Simulation summary

ordered In0.5Al0.5N(100) surface (Pmn21, no. 31), thickness t = 6.6 Å by LDA (remark: doubtful: it includes the strain energy of another functional's geometry) → E_surf 1.75 J/m^2
rock-salt scandium monosulfide(110) surface, thickness t = 3.6 Å by BLYP → vacuum work function 2.65 eV
In3Sr intermetallic (P63/mmc, no. 194), (0001) surface plane, thickness t = 10.0 Å by PBEsol → E_surf 0.63 J/m^2
hafnium silicate(100) surface (I-4m2, no. 119), thickness t = 5.6 Å by HSE06@PBE → conduction band minimum below the vacuum level 2.27 eV
NbMoB4 (Pmmm), neutral Nb vacancy, 24-atom cell by PBEsol → D(E) averaged from about 0.4 eV below to about 0.4 eV above E_F 0.357 states/eV per atom
Nb2W3 intermetallic (Fmmm, no. 69) by PBE (remark: without LO-TO splitting) → ω_max(Γ) 224 cm⁻¹
SnPb2S2Se(11-20) surface (P3m1, no. 156), thickness t = 8.5 Å by HSEsol → computed smallest direct gap 1.805 eV
ZrNb3C4 (R-3m) by PET-OMAD-S (machine-learned potential) → ΔE_f -0.73 eV atom⁻¹
ordered GeTe0.75Se0.25, 2D form by PBE → ionization energy 4.29 eV
ZnTe (F-43m), (110) surface, 6.6 Å film by bond-order (force field) → E_surf 0.74 J/m^2 [observed: surface energy = 0.56 J/m² ((110) face, fracture energy, fracture experiments)]
LiCd intermetallic (R-3m, no. 166), (10-10) surface plane, thickness t = 4.3 Å by MACE-MPA-0 (machine-learned potential) → E_surf 0.54 J/m^2
ordered Hf0.75Zr0.25O2 (P-42m, no. 111) by HSE06 → computed largest eigenvalue gap in the neighborhood of the Fermi level 6.061 eV, computed HOMO-LUMO gap 6.061 eV